Computed values

B3LYP-D4/C-PCM with 12 explicit outer waters predicts that aqueous [TiOCl(H2O)4]⁺ (octahedral, singlet) has an average bond distance r(Ti–Cl) of 2.351 Å, a mean bond length ⟨Ti–O_oxo⟩ of 1.639 Å, an average titanium–water bond length of 2.191 Å, a number of hydrogen bonds accepted from the solute by outer-shell water molecules of 8 and a number of H-bonds accepted by the solute from the outer waters of 2. harmonic transition-state theory on r2SCAN+rVV10//rev-vdW-DF2 predicts that the bond-breaking step CH₃OH* → CH₂OH* + hydrogen adatom on rhodium (111) with a preadsorbed CH₂CHCH₂ density of 3.0 nm⁻² (1.01 nm² cell) (remark: the same calculation in rev-vdW-DF2 missed its lab check on clean surfaces' barriers; the slab's lower magnetic state isn't used) has a log10 of the rate constant of the forward reaction in s⁻¹ at 200 °C of 6.3, a log10 of the rate constant of the forward reaction in s⁻¹ at 300 °C of 7.2, a log10 of the rate constant of the forward reaction in s⁻¹ at 400 °C of 7.8 and a log10 of the reverse reaction rate per site in s⁻¹ at unit coverages and 300 °C of 6.2. RPBE on r2SCAN geometries predicts that amorphous W₂N with one added Rh atom (relaxed from the largest voids, mean over sites) (remark: the same calculation in r2SCAN missed its lab check; a learned potential made the glass; the glass settled further at some sites; single hops understate the barrier to diffusion) has a single-hop diffusion barrier, easiest hop of 1.63 eV and a saddle-point solution energy of the lowest-barrier hop vs. bulk Rh of 1.57 eV. HSE06 on r2SCAN+rVV10 geometries gives a stack of MoS2, WS2 and WS2 (bottom to top) in AbA BaB AbA stacking (sites lettered from the bottom, anions in capitals, strained to a common lattice) (remark: not checked against measurements) a share of the CBM partial charge density in layer 2 from the bottom of 0.00 % and a share of the CBM partial charge density in layer 3 from the bottom of 0.00 %. PBEsol on HSE06 geometries predicts that a pair made of an interstitial F atom and an interstitial H atom in baddeleyite-type HfO₂ (charge -1, spin 1/2, about C1 symmetry, nucleus: Hf with 7 O at 2.04 to 2.25 Å, 3.52 Å from the atom with the most spin) (remark: this charge is never the stable one) has an atomic spin population (Voronoi partitioning) of 0.017 electrons. r2SCAN with HSE06 band edges gives an interstitial Al atom in LiNbO3-type TaLiO₃ (in the growth that favours it most, with chemical potentials relative to the elements of -1.71 eV for Al) (remark: a lower state may be missing; not checked against measurements) a charge-state +2 formation energy (E_F at the VB maximum) of -6.38 eV. PBEsol on r2SCAN+rVV10 geometries gives a free-standing (112) film of 8 cation layers cut from tetragonal (P42/nmc) Hf0.5Zr0.5O2 (indexed on a 3.6 × 3.6 × 5.2 Å cell, Hf and Zr in alternate planes, with 1 HF taken up on each face per 37 Å² cell) (remark: not checked against measurements; it may have no barrier to the lower form; sensitive to the arrangement of H; only metastable) an absolute electrostatic potential energy difference between the vacuum regions on either side of the slab of 0.10 eV. r2SCAN+rVV10//rev-vdW-DF2 gives MoCl* dissociation to Mo* and Cl* on Mo(110) at a preadsorbed Si coverage of 14.3 nm⁻² (1.12 nm² cell) (remark: the same calculation in rev-vdW-DF2 missed its lab check on clean surfaces' barriers; the barrier may be too high, as the path starts above the reactants' lowest state; the surface itself rearranges) a ΔE_TS relative to the clean surface (gas-phase reference for both) of 0.01 eV. PBE0-D3(BJ)//ωB97X-D3(BJ) predicts that the gas-phase oxidative addition Ru(tmm)(CO)2 + HI → RuH(tmm)I(CO)2 (tmm: trimethylenemethane) (remark: the same calculation in ωB97M-V missed its lab check on transition metals' reaction enthalpies; a species has a lower, rearranged form; a species is a high-lying triplet, not what would really form) has a H(products) − H(reactants) at 298 K of 24.3 kJ mol⁻¹. r2SCAN + spin-orbit coupling predicts that η-Sn₄Au [Ccce] (r2SCAN structure, axes c < a < b) has a G/A (ballistic) across (001) of 0.458 ×10¹⁵ S/m², a G/A (ballistic) across (100) of 0.507 ×10¹⁵ S/m², a G/A (ballistic) across (010) of 0.462 ×10¹⁵ S/m², a G/A (ballistic) across (110) of 0.508 ×10¹⁵ S/m², a G/A (ballistic) across (101) of 0.483 ×10¹⁵ S/m² and a G/A (ballistic) across (011) of 0.467 ×10¹⁵ S/m². r2SCAN+rVV10//rev-vdW-DF2 predicts that RuCp2 adsorbed on Ru(0001) precovered with 5.0 O per nm² (1.59 nm² cell) (remark: the same calculation in rev-vdW-DF2 missed its lab check on clean surfaces) has an adsorption energy E_ads (negative = bound) of -1.31 eV and an adsorption energy relative to that on the clean surface (positive = destabilized) of 0.15 eV. rev-vdW-DF2 predicts that an ordered monolayer of the thiol C4H10S (R-SH → RS* + ½ H2, R = butyl) on bare Ir(111) (4.49 molecules per nm², 2 per cell) (remark: not checked against measurements; a thicker slab probably binds a little more strongly) has an average reaction energy per adsorbate (uncoated surface and gas as reference, negative = favourable) of -1.98 eV and a reaction energy per unit area relative to the uncoated surface and gas-phase molecules (negative = favorable) of -8.9 eV/nm².